Formula & Space group & Functional & Result \\
\hline
Ca$_{2}$MgGa$_{2}$ & #12 & r²SCAN & imaginary part of the dielectric constant due to interband transitions at 0.5 eV 47; imaginary part of the dielectric constant due to interband transitions at 0.75 eV 23; imaginary part of the dielectric constant due to interband transitions at 1 eV 21; imaginary part of the dielectric constant due to interband transitions at 1.25 eV 23; imaginary part of the dielectric constant due to interband transitions at 1.5 eV 27; imaginary part of the dielectric constant due to interband transitions at 2 eV 16 \\
Rb$_{2}$LiLuSb$_{2}$ & #72 & r²SCAN + SOC & r2SCAN gap with SOC 1.42 eV \\